{"formula": "Al3Y", "sg": "P6_3/mmc", "xc": "PBEsol + defect scattering theory", "remark": "not checked against measurements; this defect holds the excess only above a site fraction of about 4e-10 at 400 °C", "residual resistivity per at.% of excess Y (dilute limit, with Y on Al's site as the compensating defect) [μΩ cm]": 46.9}